Task: estimate the r2SCAN meta-GGA result for MoMnIr6 (P-6m2).
Answer: volume 14.2 Å³ per atom

Task: estimate the r2SCAN+rVV10 result for Lu3RhO6 (P21/c).
Answer: magnetic moment 0.00 μB per atom

Q: What does r2SCAN+rVV10 give for Co2NiCu3As3 (C2/m, No. 12) (remark: the magnetic order is undecided)?
A: The largest atomic moment is 0.70 μB, the magnetisation is 0.07 T, the size of the spin polarisation at Fermi level is 14 % and the lead of parallel spins over the best other order is 0.0 meV per magnetic atom.

Task: estimate the r2SCAN+rVV10 result for AuF4 (P21/c, No. 14).
Answer: bulk modulus 24 GPa